DFT results

monoclinic B3AlN4 (Cm, no. 8) / mBJ / calculated band gap: 2.8 eV